* Ru substituting for Ni at the Σ3 (111)[1-10] symmetric tilt grain boundary in CsCl-type NiAl, one solute atom per 0.57 nm²: DFT (PBEsol) (remark: not checked against measurements) segregation energy from a substitutional site in bulk NiAl (negative if bound) (most stable site) -0.16 eV